GdTi0.625Sc0.375O3 (space group Pnma), random substitutional alloy by r²SCAN+U => formation energy -3.67 eV per atom
triclinic Ba8Al10O5(BO3)12 (space group P-1), aluminum-on-boron antisite (AlB), site 2i at 0.4 0.72 0.65 by r²SCAN with HSE06 band edges (remark: further charges may be stable) => transition level above valence band (0/-2) 5.79 eV, transition level below conduction band (0/-2) 0.46 eV
orthorhombic calcium stannate, calcium interstitial (Ca_i), in the growth that favours it most by r²SCAN with HSE06 band edges (remark: further charges may be stable) => formation energy with Fermi level in mid gap 3.16 eV
cubic Zn4B6O12Te (space group I-43m), (100) face, half a layer of B termination above 2 Zn, from the bulk band edges by r2SCAN => ionization energy 7.78 eV
LaGaO3 (space group Pm-3m), (221) surface, ending in half a plane of GaO2 over LaO, from the bulk band edges by HSE06 => ionization energy 6.32 eV
alpha-Ta5Si3 (space group I4/mcm), dilute Sc solute by r2SCAN (remark: it replaces Ta) => heat of solution at saturation -0.07 eV, change of volume 3.4 Å³ per solute atom
CuAu-I ordered InGaAs2 (space group P-4m2), Be on Ga's site next to interstitial H, an ordered alloy by HSE06 (remark: shallow levels aren't counted) => only stable charge 0 e
monoclinic palladium nitrate (Pd(NO3)2) (space group P21/c), carbon at the oxygen position (CO), site 4e at 0.33 0.19 0.96, in equilibrium with the phases into which the crystal would decompose by r²SCAN+rVV10 with HSE06 band edges => formation energy with Fermi level in mid gap 8.87 eV
monoclinic UTiSe4 (space group P2/m) by r²SCAN+rVV10 => layer net moment 2 μB per formula unit, layer thickness between outermost nuclei 3.09 Å, layer strain when freed 0.0 %, layer spacing in the crystal 6.07 Å, shortest contact between layers 3.65 Å
rhombohedral Y3ScAl8 (space group R3m), (10-11) face, Al termination above Y, 3 Al, Y, Al and Sc and, on the other side, Y termination above 3 Al and Sc by r2SCAN => mean surface energy 1.39 J/m², mean tensile surface stress averaged over directions 1.5 N/m
monoclinic BiInTeS2 (space group P21/m), lead at the bismuth position (PbBi) by r²SCAN+rVV10 with HSE06 band edges => transition level above valence band (+3/-1) 0.56 eV, transition level below conduction band (+3/-1) 1.05 eV
monoclinic Co2NbSe3 (space group P21/m) by r²SCAN+rVV10 => exfoliation energy 22.3 meV/Å², exfoliation energy 71 meV/atom, layer ionisation energy 4.77 eV, layer electron affinity 4.59 eV, layer thickness between outermost nuclei 3.52 Å
rhombohedral Lu6WO12 (space group R-3), neutral tungsten monovacancy (VW), W-rich by r2SCAN => unrelaxed formation energy 19.16 eV, change of net moment 2 μB
monoclinic MgSnAsP (space group Cc), (010) face, SnAsP termination above Mg by r²SCAN+rVV10 => surface energy 0.82 J/m²
tetragonal Ca2CuFeO3Se (space group P4/nmm), (001) face, half a layer of Cu termination above Se by r2SCAN => tensile surface stress averaged over directions -1.0 N/m
orthorhombic Ga2GeO5 (space group Cmcm), gallium-on-germanium antisite (GaGe) by r²SCAN with HSE06 band edges => unpaired electrons (charge +2) 1, unpaired electrons (charge +1) 0.00, unpaired electrons (charge 0) 1, unpaired electrons (charge -1) 0.00
zinc-blende Si0.5Ge0.5, vacancy–tin defect pair (VSi–SnGe), an ordered alloy by r2SCAN => transition level above valence band (+1/0) 0.01 eV, transition level above valence band (0/-1) 0.25 eV, transition level above valence band (-1/-2) 0.51 eV
orthorhombic aluminum tungstate by r2SCAN => nearest neighbours (W–O) 1.77 Å, nearest neighbours (Al–O) 1.86 Å
Cu2In2SeS3 (space group C2), F on S's site, site 4c at 0.25 0.74 0.72, in the growth that favours it most by r²SCAN with HSE06 band edges (remark: further charges may be stable) => formation energy with Fermi level at valence band top (charge +1) 0.39 eV, formation energy with Fermi level at valence band top (charge -1) 2.35 eV
TiSnO4 (space group Cm), interstitial H, in the growth that favours it most by r²SCAN with HSE06 band edges (remark: further charges may be stable) => formation energy with Fermi level at valence band top (charge +1) -2.07 eV, formation energy with Fermi level at valence band top (charge 0) 1.10 eV
CaRu2As2 (space group I4/mmm), (101) surface, ending in As over Ru by r2SCAN => outer atoms move out from slab middle (As) 0.03 Å
GdIrCl6 (space group C2) by r²SCAN+rVV10 => exfoliation energy 12.4 meV/Å², exfoliation energy 53 meV/atom, layer ionisation energy 6.91 eV
AgInSiSe4 (space group I-4), (110) surface, ending in half a plane of Se over Se and AgSi, from the bulk band edges by HSE06 => ionization energy 7.12 eV
orthorhombic BeGeN2 (space group Pna21), germanium monovacancy (VGe), in equilibrium with the phases into which the crystal would decompose by r²SCAN with HSE06 band edges (remark: further charges may be stable) => formation energy with Fermi level in mid gap 6.63 eV